Simulation summary

Q: What does PBEsol on r2SCAN+rVV10 geometries give for a wurtzite Al₀.₆₇Sc₀.₃₃N(0001) capacitor with short-circuited Pt(111) electrodes (8 cation planes thick, ordered alloy with zigzag chains of the rarer cation, fcc Pt strained to fit the film, abrupt single-domain model, with 1/3 N added for each outermost cation at its top interface, polarized away from the top interface) (remark: not checked against measurements; includes any change in the interface's reconstruction)?
A: The uncorrected reaction energy for N uptake by the stoichiometric interface from N₂ at 0 K is 0.62 eV per N added.